Simulation summary

pristine W(110), ordered monolayer of the alkyne C6H10 (R-C≡CH → RCC* + ½ H2, R = butyl), surface density 4.72 molecules per nm², 1 in each cell | rev-vdW-DF2 (remark: this kind of calculation missed its lab check; such tilts were far too large) | tilt angle of the tails relative to the surface normal 41 deg
clean (-111) surface of monoclinic HfO<sub>2</sub>, ordered monolayer of the carboxylic acid C12H24O3 (R-COOH → RCOO* + H*, R = 11-hydroxyundecyl, H* on a surface anion), surface density 2.29 molecules per nm², 1 in each cell | rev-vdW-DF2 (remark: this kind of calculation missed its lab check; such tilts were far too large) | tilt angle of the tails relative to the surface normal 68 deg